Calculated properties

* stannane in C2/c: r²SCAN+D3(BJ)-ATM theoretical lowest direct bandgap 5.722 eV
* ThCdNAs in R$\bar{3}$m: HSE06 theoretical lowest direct bandgap 1.318 eV
* α-silver gallium oxide in R$\bar{3}$m, under 2.5 GPa pressure: M06-SX theoretical lowest direct bandgap 4.003 eV; vs observed: AgGaO2 (β, cristobalite structure, Pna21) at ambient pressure: band gap 2.18 eV
* Cd$_{4}$ZnS$_{4}$Te in Imm2: HSE06 theoretical lowest direct bandgap 1.402 eV
* YSc2In2N5 in Cm, +3% biaxial strain in the (001) plane: DD-PBE0 theoretical lowest direct bandgap 2.120 eV
* PdP$_{2}$O$_{6}$ in Pmna, -1.5% [100] uniaxial strain: HSE06 theoretical lowest direct bandgap 4.133 eV, E$_{strain}$ 1.190 meV/atom, uniaxial stress σ (positive in tension) -1.739 GPa
* InSbGeTe$_{4}$ in R3m: HSE06 theoretical lowest direct bandgap 1.003 eV
* Ga$_{2}$AlB$_{3}$N$_{2}$P$_{4}$ in Cm, biaxial ε$_{∥}$ = +0.75%, (001) plane: r²SCANh theoretical lowest direct bandgap 1.028 eV
* Cd$_{2}$HgSTe$_{2}$ in Imm2: HSE06 theoretical lowest direct bandgap 0.887 eV
* CuHg$_{2}$GaSe$_{4}$ in I$\bar{4}$, +1.5% shear, axes [110] and [001]: HSE06 theoretical lowest direct bandgap 0.444 eV
* SiGe in Pmma, biaxial ε$_{∥}$ = +4.5%, (010) plane: revM11 (remark: doubtful: the step to a band edge, which was taken from another method's bands, may not hold here) theoretical lowest direct bandgap 4.615 eV
* K$_{2}$GaH$_{5}$ in P4/mmm: PBEsol+D3(BJ) theoretical lowest direct bandgap 1.345 eV
* Rb$_{2}$LiAlF$_{6}$ in P$\bar{3}$m1: MS2 theoretical lowest direct bandgap 7.529 eV
* CsAuZnSe$_{2}$ in Cmme, +3.38% shear, axes [001] and [100]: AM05 theoretical lowest direct bandgap 1.835 eV
* half-Heusler TaRuSb, +1.2% [001] uniaxial strain: HSE06 theoretical lowest direct bandgap 2.601 eV
* In2SSe2 in Cm: r2SCAN theoretical lowest direct bandgap 0.729 eV
* LaLuY$_{2}$O$_{6}$ in Pm, -0.5% [100] uniaxial strain: DD-RSH-CAM theoretical lowest direct bandgap 6.742 eV
* Zn3SSe2 in P3m1: HSE06 theoretical lowest direct bandgap 2.557 eV
* Cd3PBrI2 in Pm: DSH theoretical lowest direct bandgap 2.859 eV
* Mg2LaNbO6 in R3: HSE06 theoretical lowest direct bandgap 5.276 eV
* magnesium pyrovanadate in C2/m, biaxial ε$_{∥}$ = -0.5%, (100) plane: AM05 theoretical lowest direct bandgap 2.734 eV
* B3 beryllium sulfide, under 1.5 GPa pressure: TASK theoretical lowest direct bandgap 7.047 eV
* hexagonal diamond Si in P63/mmc, -1.5% biaxial strain in the (10-10) plane: LDA (remark: doubtful: the gap is so narrow that the bands may be crossed or inverted) theoretical lowest direct bandgap 0.755 eV; vs observed: unstrained Si (phase not stated): smallest direct gap 3.4 eV (4.2 K, at Γ point)
* MgCd$_{3}$S$_{3}$Se in P3m1, biaxial ε$_{∥}$ = -2.4%, (0001) plane: HSE06 theoretical lowest direct bandgap 1.917 eV
* aluminum niobate in P2/c, biaxial ε$_{∥}$ = -2%, (100) plane: evGW0@r²SCAN theoretical lowest direct bandgap 5.396 eV
* B$_{2}$PSb in R3m: QSGW theoretical lowest direct bandgap 2.489 eV
* RbCaSbBr$_{6}$ in P312: LDA (remark: doubtful: it relaxed to a cell whose proportions differ from the given one's by over 8%) theoretical lowest direct bandgap 2.702 eV
* MgHfSiO$_{5}$ in Cc: LDA theoretical lowest direct bandgap 4.332 eV
* KSnS3 in P-1, -4.5% biaxial strain in the (001) plane: RS-DDH theoretical lowest direct bandgap 2.977 eV
* La$_{2}$SeO$_{5}$ in Aem2, under 2 GPa pressure: TPSSh theoretical lowest direct bandgap 4.444 eV
* CdHg$_{3}$SeTe$_{3}$ in R3m: HSE06 theoretical lowest direct bandgap 0.246 eV
* gold(I) sulfide in Pn$\bar{3}$m: QSGW theoretical lowest direct bandgap 3.969 eV